Ta(ads) on TaSi2(10-12) (Si termination, Cl precoverage 3.9 nm⁻²), 1.53 nm² cell by rev-vdW-DF2 (remark: an adsorbed state may be short-lived) => shortest Ta-Ta bond length at the adsorbate/surface interface 2.62 Å, shortest Ta–Si bond length between adsorbate and surface 2.65 Å